DFT results

Hf3Zr3P2As2 (#8) by MS0 (remark: doubtful: it includes the strain energy of another functional's geometry) -> alloy formation enthalpy from the Cmcm parent compounds Hf3PAs and Zr3PAs 0.890 meV atom⁻¹